DFT results

Q: What does r2SCAN on HSE06 geometries give for Al on Si's site next to Be on Si's site in 4H-SiC [P63mc] (4H polytype, charge -1, spin 1, on the hexagonal site of Si and the hexagonal site of Si, about C1 symmetry, nucleus: C with 3 Si at 1.86 to 1.87 Å, with the most spin) (remark: the ground state is unsure)?
A: The net spin on the atom (in its Voronoi cell) is 0.478 electrons.

Task: estimate the r2SCAN on HSE06 geometries result for a defect pair of a germanium-on-zirconium substitution and an yttrium-on-zirconium substitution in monoclinic zirconium dioxide (charge 0, spin 1/2, about C1 symmetry, nucleus: Y with 7 O at 2.16 to 2.59 Å, part of the defect, 4.55 Å from the atom with the most spin) (remark: a lower, rearranged state exists).
Answer: net spin on the atom (in its Voronoi cell) 0.005 electrons

Q: What does r2SCAN on HSE06 geometries give for a defect pair of a fluorine-on-oxygen substitution and a zirconium-on-hafnium substitution in hafnia [Pca21] (charge 0, spin 1/2, on the O site with 3 Hf at a mean 2.10 Å, about C1 symmetry, nucleus: Zr with 6 O at 2.10 to 2.38 Å and 1 F at 2.21 Å, part of the defect and with the most spin) (remark: the electron may be partly the host's own)?
A: The net spin on the atom (in its Voronoi cell) is 0.463 electrons.

Task: estimate the HSE06 result for a defect pair of an aluminum-on-lanthanum substitution and an yttrium-on-lanthanum substitution in hexagonal lanthana (charge +1, spin 1/2, about C1 symmetry, nucleus: La with 7 O at 2.37 to 2.87 Å, 2.58 Å from the atom with the most spin) (remark: a lower, rearranged state exists).
Answer: net spin on the atom (in its Voronoi cell) -0.005 electrons, net p spin on the atom (in its PAW sphere) -0.001 electrons, net d spin on the atom (in its PAW sphere) -0.003 electrons and net f spin on the atom (in its PAW sphere) -0.001 electrons

Q: What does PBEsol on HSE06 geometries give for substitutional tungsten in diamond-cubic germanium (at the measured lattice, charge 0, spin 1, about Td symmetry, nucleus: W with 4 Ge at 2.48 Å, part of the defect and with the most spin)?
A: The net spin on the atom (in its Voronoi cell) is 1.494 electrons.

Task: estimate the PBEsol on HSE06 geometries result for a sulfur-on-oxygen substitution in ordered Hf0.5Zr0.5O2 [Pc] (polar orthorhombic phase, Hf and Zr in alternate (001) planes, charge +1, spin 1/2, on the O site with 2 Hf and 1 Zr at a mean 2.11 Å, about C1 symmetry, nucleus: Hf with 6 O at 2.03 to 2.25 Å and 1 S at 2.37 Å, 2.37 Å from the atom with the most spin) (remark: this charge is never the stable one).
Answer: net spin on the atom (in its Voronoi cell) -0.007 electrons

Task: estimate the PBEsol on HSE06 geometries result for a nickel-on-silicon substitution in zincblende Si0.5Ge0.5 (an ordered alloy, charge -1, spin 1/2, about Cs symmetry, nucleus: Si with 4 Ge at 2.39 to 2.41 Å, 3.94 Å from the atom with the most spin, mean of 2 alike) (remark: not the lowest state that a search found; not HSE06's ground state).
Answer: net spin on the atom (in its Voronoi cell) 0.039 electrons

Task: estimate the DD-PBE0 on HSE06 geometries result for Ge on Si's site next to S on Si's site in diamond cubic Si [Fd-3m] (charge +1, spin 1/2, about C3v symmetry, nucleus: Si with 4 Si at 2.35 to 2.36 Å, 3.65 Å from the atom with the most spin, mean of 3 alike).
Answer: net spin on the atom (in its Voronoi cell) 0.022 electrons

Q: What does r2SCAN on HSE06 geometries give for substitutional iridium in diamond (carbon) (charge 0, spin 1/2, about C3v symmetry, nucleus: Ir with 12 C at 1.84 to 2.58 Å, part of the defect and with the most spin)?
A: The net spin on the atom (in its Voronoi cell) is 0.278 electrons.

Task: estimate the PBEsol on HSE06 geometries result for a defect pair of a fluorine-on-oxygen substitution and a fluorine-on-oxygen substitution in cubic yttria (charge -1, spin 1/2, about C1 symmetry, nucleus: Y with 6 O at 2.24 to 2.37 Å, 3.74 Å from the atom with the most spin).
Answer: net spin on the atom (in its Voronoi cell) 0.115 electrons

Task: estimate the PBEsol on HSE06 geometries result for a defect pair of an arsenic-on-silicon substitution and a gallium-on-silicon substitution in quartz (silicon dioxide) [P3221] (charge -1, spin 1/2, about C1 symmetry, nucleus: Si with 4 O at 1.60 to 1.63 Å, 2.96 Å from the atom with the most spin) (remark: this charge is never the stable one).
Answer: net spin on the atom (in its Voronoi cell) 0.003 electrons